Calculated properties

r²SCAN predicts that orthorhombic Ti₂NbN₂ (Immm) has a theoretical density of 6.17 g cm⁻³, a formation energy ΔEcp relative to the most competing phases of 60 meV/atom, a cohesive energy of 6.57 eV/atom and a N(EF) of 0.52 per eV per atom. GGA-PBE predicts that rhombohedral cobalt metastannate (R3̄) (compare: mixture) has a DFT-PBE atomic volume of 11.71 Å³/atom, a PBE formation energy of -1.151 eV/atom and a highest PBE-calculated magnetic moment on any atom of 2.47 Bohr magnetons. HSE06 gives triclinic Ba₂Si₅Se₁₂ (P1) a theoretical smallest direct gap of 2.54 eV. As measured, Y2WO6 (P21/m) has a density of 6630 kg/m³. r²SCAN predicts that Y2WO6 (Cm) has a theoretical density of 7.12 g cm⁻³ and a cohesive energy of 6.84 eV/atom. r²SCAN gives monoclinic NaNiCo₂O₆ (C2/m) (remark: the magnetic order is undecided) a total magnetic moment per atom of 0.1 μB per atom. r²SCAN predicts that tetragonal La₃GeC (P4/mmm) has a total magnetic moment per atom of 0.2 μB per atom. HSEsol gives cubic Tl₃NbSe₄ (I4̄3m) a theoretical band gap of 2.5 eV. r²SCAN predicts that Ni21Ge2B6 (Fm-3m) has a largest atom-resolved magnetic moment of 0.57 Bohr magnetons, a spontaneous magnetization of 0.06 T, a magnitude of the spin polarisation of the Fermi-level density of states of 16 % and an energy by which FM order is favored over the best competing order of 19 meV per magnetic atom.